formula, symmetry, system, theory, remark, result
LaYSb2O8, I-4, -, r2SCAN, -, electron–LO-phonon coupling constant α_e 2.21; polaron binding energy for electrons 120 meV; polaron mass for electrons 0.70 m0; mean polar LO phonon energy 53 meV
Ba5Sn3, I4/mcm, electrons, r2SCAN+SOC, "The undoped crystal's own electrons and holes change the coefficient by 10 μV/K or more up to 10²⁰ per cm³ at 300 K, up to 10²¹ at 600 K and up to 10²¹ at 900 K, and the second set's often at heavier doping and lower temperature too. Those values, of which some even have their sign reversed, hang on the overlap, and on giving electrons and holes the same relaxation time. r2SCAN can close a real gap. HSE06 gives these bands no gap", S at carrier concentration 1e+18 cm⁻³ and T = 300 K 34 uV/K; S at carrier concentration 1e+19 cm⁻³ and T = 300 K 33 uV/K; S at carrier concentration 1e+20 cm⁻³ and T = 300 K 19 uV/K; S at carrier concentration 1e+21 cm⁻³ and T = 300 K -44 uV/K
trigonal thallium platinum selenide TlPt2Se3, No. 164, -, r2SCAN, -, dν/dP of the highest-wavenumber mode 2.0 cm-1/GPa; Grüneisen parameter γ_i of the highest-wavenumber mode 0.20; smallest Gruneisen parameter of phonon modes at 50 cm-1 and above 0.0; bulk modulus (K) 22 GPa
rhombohedral zinc beryllium sulfide ZnBeS2, No. 160, -, r2SCAN, -, second-order elastic constant C11 151 GPa; second-order elastic constant C12 53.4 GPa; second-order elastic constant C13 46.1 GPa; second-order elastic constant C33 184 GPa; second-order elastic constant C44 42.0 GPa; second-order elastic constant C14 -13.7 GPa
niggliite (PtSn), -, -, PBEsol+SOC, -, phonon cutoff energy 25 meV
Ga7Te10, R32, electrons, HSE06, -, S at carrier concentration 1e+18 cm⁻³ and T = 900 K -724 uV/K; S at carrier concentration 1e+19 cm⁻³ and T = 900 K -527 uV/K; S at carrier concentration 1e+20 cm⁻³ and T = 900 K -329 uV/K; S at carrier concentration 1e+21 cm⁻³ and T = 900 K -130 uV/K
gallosilicate sodalite Na4Ga3Si3O12Cl, -, -, r2SCAN, signs depend on the cell's orientation, e14 component of the piezoelectric stress tensor 0.20 C/m2
BaZnP2O7, P-1, electrons, HSE06+SOC, -, (PF/τ)_max (300 K) 3.0 ×10¹⁰ W/(m K² s); (PF/τ)_max (600 K) 8.3 ×10¹⁰ W/(m K² s); (PF/τ)_max (900 K) 15 ×10¹⁰ W/(m K² s)